Within HSE06, UOs2(10-10) (P63/mmc) (film thickness 14.0 Å) (remark: doubtful: it includes the strain energy of another functional's geometry) is found to have a γ_surf of 2.68 J m⁻².